Simulation summary

K1 O2 Rh1 (space group R-3m) by r2SCAN meta-GGA → formation enthalpy -1.3 eV per atom
Al2 O6 Th1 Yb1 (space group Pmn2_1) by r2SCAN meta-GGA → formation enthalpy -3.5 eV per atom
As8 O11 (space group P1) by r2SCAN meta-GGA → formation enthalpy -1.2 eV per atom
Ga2 In2 Sr1 (space group I4/mmm) by r2SCAN meta-GGA → formation enthalpy -0.4 eV per atom
Ac1 Br2 Cl1 (space group Cmcm) by r²SCAN+rVV10 → formation enthalpy -2.5 eV per atom
As1 Pt1 Sr1 (space group P6_3/mmc) by r²SCAN+rVV10 → formation enthalpy -1.1 eV per atom
Bi4 Rh7 S4 (space group C2/m) by r2SCAN meta-GGA → formation enthalpy -0.4 eV per atom
At1 Cu1 (space group F-43m) by r²SCAN+rVV10 → formation enthalpy 0.0 eV per atom
PtN4Cl4 (space group I4/m) by r²SCAN+D4 → formation enthalpy -0.2 eV per atom
Li2Pd3Cu (space group P-3m1) by r2SCAN meta-GGA → formation enthalpy -0.3 eV per atom
C6 Cs4 K2 Pd3 (space group P31m) by r2SCAN meta-GGA → formation enthalpy 0.0 eV per atom
PaTe (space group Pm-3m) by r²SCAN+rVV10 → formation enthalpy -0.8 eV per atom
Al1 Rh2 Sc1 (space group Fm-3m) by r2SCAN meta-GGA → formation enthalpy -1.2 eV per atom
As1 Ga1 Pd4 Pt1 (space group P4/mmm) by r2SCAN meta-GGA → formation enthalpy -0.5 eV per atom
B1 F3 Hg2 O1 (space group Cm) by r²SCAN+rVV10 → formation enthalpy -2.0 eV per atom
As3 Cl2 Li1 O4 (space group P1) by r²SCAN+rVV10 → formation enthalpy -1.4 eV per atom
Bi1 F1 Mg1 O3 (space group Amm2) by r2SCAN meta-GGA → formation enthalpy -1.9 eV per atom
Y4Nb3VO16 (space group P-4) by r²SCAN+rVV10 → formation enthalpy -3.5 eV per atom
Al1 Cd2 Li2 (space group R-3m) by r2SCAN meta-GGA → formation enthalpy -0.2 eV per atom
Ag1 Li2 P1 (space group P6_3/mmc) by HSE06 hybrid DFT → formation enthalpy -0.5 eV per atom
Ag1 F2 H1 (space group P4/mmm) by r²SCAN+D4 → formation enthalpy -1.4 eV per atom
Ga1 Se1 (space group C2/m) by r²SCAN+rVV10 → formation enthalpy -0.6 eV per atom [measured: Ga1 Se1 (phase not stated): formation enthalpy = -145 kJ/mol (single crystal, 298.15 K, combustion and synthesis calorimetry)]
Co1 Tc3 Zr2 (space group R-3m) by r2SCAN meta-GGA → formation enthalpy -0.3 eV per atom
Ga1 Li1 S2 (space group I-42d) by r2SCAN meta-GGA → formation enthalpy -1.2 eV per atom
Hf1 K6 O9 Ti2 (space group Amm2) by r2SCAN meta-GGA → formation enthalpy -2.7 eV per atom
Ni1 S2 (space group P-3m1) by r2SCAN meta-GGA → formation enthalpy -0.3 eV per atom [measured: Ni1 S2 (Pa-3): formation enthalpy = -130 kJ/mol]
As1 Cs1 F7 Sb1 (space group P-1) by r2SCAN meta-GGA → formation enthalpy -2.5 eV per atom
Ni2 Te2 Ti1 (space group R-3m) by r²SCAN+rVV10 → formation enthalpy -0.5 eV per atom
3R beta-CuSCN (space group R3m) by r²SCAN+rVV10 → formation enthalpy 0.1 eV per atom
Ca5 N6 Si2 (space group C2/m) by r2SCAN meta-GGA → formation enthalpy -1.3 eV per atom
Al1 Co5 Li2 O8 (space group Immm) by r²SCAN+U → formation enthalpy -1.8 eV per atom
B1 Co1 N1 Zr1 (space group P4/nmm) by r2SCAN meta-GGA → formation enthalpy -1.1 eV per atom